We ran r2SCAN+rVV10 on N,N-dimethylaniline adsorbed on bare TiN(100) (1.16 nm² cell) and found that its d(N_ads–Ti_surf), shortest is 2.59 Å and its Q_Bader(adsorbate) is -0.09 e.

When (cyclopentadienyl)tris(dimethylamido)hafnium adsorbed on OH-terminated amorphous TiO2 (4.1 OH nm⁻²) (simulation cell cross-section 1.46 nm²) is calculated with r2SCAN+rVV10 (remark: one patch of a glass that a learned potential made; the adsorbed molecule has a nearly broken bond), the d(N_ads–Ti_surf), shortest is 2.02 Å, the d(Hf_ads–O_surf), shortest is 2.25 Å, the maximum Hf-N bond elongation upon adsorption is 24 % and the Q_Bader(adsorbate) is 0.33 e.